{"compound": "LiO", "space_group": "P-6m2", "method": "DFT-PBEsol", "lattice constant a [Å]": 3.106, "lattice constant c [Å]": 3.927, "density [g/cm³]": 2.321, "mean distance to the nearest neighbour [Å]": 1.789, "mean distance from Li to its 6 nearest neighbours [Å]": 2.054, "observed": "LiO (P63/mmc): density = 2.3 g/cm³"}